Calculations on an In substitutional on Si (InSi) in beta-Si3N4 (N_defect = 1e20 cm^-3, charge state -1, free-carrier scattering omitted) with HSE06 (partly with r2SCAN force constants) + T-matrix and Boltzmann transport (remark: the same calculation in r2SCAN missed its lab check on dopants that give free carriers; the defect's scattering is probably a little low; this method makes the pure crystal's conductivity far too high) yield a mean phonon-defect scattering rate from the force-constant change alone (2 THz) of 0.82 ns⁻¹, a mean phonon-defect scattering rate from the force-constant change alone (3 THz) of 12 ns⁻¹, a mean phonon-defect scattering rate from the force-constant change alone (4 THz) of 21 ns⁻¹, a mean phonon-defect scattering rate from the force-constant change alone (6 THz) of 180 ns⁻¹, a mean phonon-defect scattering rate from the force-constant change alone (8 THz) of 170 ns⁻¹ and a mean phonon-defect scattering rate from the force-constant change alone (12 THz) of 120 ns⁻¹.
Calculations on the reaction C2H2(g) → C2H2* (addition to dangling bonds; one C atom bonds to each site) at an atom of a step's edge and the lower terrace's nearest (bare Si and bare C) on 4H-SiC(000-1) with bilayer-height steps and H termination away from the reaction site (lateral cell area of 2.62 nm²) with RPBE//r2SCAN+rVV10 (remark: not checked against measurements) yield a reaction energy (from the separated reactants to the product) of -3.92 eV.
Calculations on SiF(CH3)3* → SiF(CH3)2* + CH3* on Ru(0001) with r2SCAN+rVV10//rev-vdW-DF2 (remark: not checked against measurements) yield a reaction energy (each species adsorbed separately) of -1.04 eV.
Calculations on one He atom in amorphous SiO2 (at one cell's bottleneck, in a ring of 6 Si and 6 O atoms, centred 2.31 Å from the nearest atom of the undisturbed glass, closest contact He to O 2.47 Å, at the transition state) with r2SCAN+rVV10 (remark: a learned potential made the glass) yield a harmonic wavenumber of the guest with the glass held still (highest mode) of 370 cm-1 and a harmonic wavenumber of the guest with the glass held still (2nd highest mode) of 330 cm-1.
With transition-state theory on optB88-vdW//r2SCAN+rVV10, we obtain for TiCl4 adsorbed on amorphous HfO2 film surface with an areal OH density of 6.7/nm² (slab cell with a surface area of 1.19 nm²) (remark: not checked against measurements; includes a surface proton's move; one patch of a glass that a learned potential made; the adsorbed molecule has a nearly broken bond) a Arrhenius activation energy of molecular desorption (250 °C) of 1.82 eV, a log10 of the rate constant of molecular desorption in s⁻¹ (150 °C) of -3.3, a log10 of the rate constant of molecular desorption in s⁻¹ (250 °C) of 0.8, a log10 of the rate constant of molecular desorption in s⁻¹ (350 °C) of 3.6 and a log10 of the rate constant of molecular desorption in s⁻¹ (450 °C) of 5.6.
With RPBE ΔSCF on r2SCAN+rVV10 geometries, we obtain for a surface Mo atom (bonded to 10 Mo, and to 2 C and Ru of the adsorbate; 0.1 Å below the adsorbate-free surface's top heavy atom) beside the adsorbed product of the step Ru(dmbd)(CO)3 → Ru(dmbd)(CO)2* + CO* (dmbd = 2,3-dimethylbutadiene) on pristine Mo(110) (adsorbed at a surface density of 0.89 × 10¹⁴ per cm²) (remark: its lab check passed, but had no case like this; the product may have lower forms) a core-level Mo 3d5/2 binding energy (from the Fermi level, calibrated to one measured line) of 227.47 eV and a core-level Mo 3d5/2 binding-energy shift (relative to the substrate's own line) of -0.43 eV.
With DFT (PBEsol), we obtain for cleavage through a sheet of Ge on Co sites in the (0001) plane of Co (P6_3/mmc) (germanium sheet concentration 4.78/nm², equivalent to 1 in every 4 primitive planar cells, neutral supercell, split at an interlayer distance of 1.98 Å) a largest atomic magnetic moment (at a rigid opening of 0.25 Å) of 1.71 μB, a largest atomic magnetic moment (at a rigid opening of 0.45 Å) of 1.74 μB, a largest atomic magnetic moment (at a rigid opening of 0.51 Å) of 1.74 μB, a largest atomic magnetic moment (at a rigid opening of 0.65 Å) of 1.75 μB, a largest atomic magnetic moment (at a rigid opening of 0.9 Å) of 1.76 μB and a largest atomic magnetic moment (at a rigid opening of 1.4 Å) of 1.77 μB.
With DFT (PBEsol), we obtain for Si at the Ir(111)/β-Si3N4(0001) coincidence interface (1 solute per 1.60 nm², 25:3 surface unit cell match, twist angle 30°, Si3N4 strain 3.2% and 3.2%) (remark: the same calculation in r2SCAN missed its lab check; an idealized interface, with no sites tried inside the Si3N4; includes a transfer of charge that parted faces wouldn't have) a Rice-Wang change in the work of separation per solute atom (negative if embrittling) (solute on the Si3N4 fracture surface) of 1.48 eV.